First-principles data

PET-OMat-S (machine-learned potential) gives TiNi6In [P4/mmm, tetragonal] a bulk modulus K of 170 GPa.
GGA-PBEsol predicts that Cd2AgInS4 [Cm] has a bulk modulus K of 60 GPa.
PET-OMat-S (machine-learned potential) predicts that Ta5W [Cmmm, orthorhombic] has a softest optical mode frequency at q = 0 (negative if unstable) of 80.80 1/cm.
SevenNet-0+D3(BJ) (machine-learned potential) gives RbBaCO3F [P-6m2, hexagonal] (remark: doubtful: the cell is unstable against strain in DFT) an elastic stiffness coefficient c44 of 9.07 GPa, an isotropic Poisson ratio (VRH) of 0.374, an aggregate compressional wave velocity V_P of 3.679 km s⁻¹, a polycrystalline shear wave velocity of 1.649 km s⁻¹ and a θ_D^el of 206.3 K.
HSE06 predicts that Sn2SSe3 [P-3m1, trigonal] has a calculated lowest direct bandgap of 1.529 eV.
SCAN predicts that Nb5Fe [Cmmm, orthorhombic] has an average DOS within approximately ±0.2 eV of the Fermi level of 0.706 states/eV per atom.
r²SCAN gives Al6As5Sb [P3m1, trigonal] ((0001)-plane biaxial strain: +1.5%) a calculated energy band gap of 1.00 eV.
r2SCAN+D3(BJ) gives LaIBr2 [Cmc2_1, orthorhombic] (ε_[100] = -1%, uniaxial) a cell volume per atom of 34.5 A^3/atom.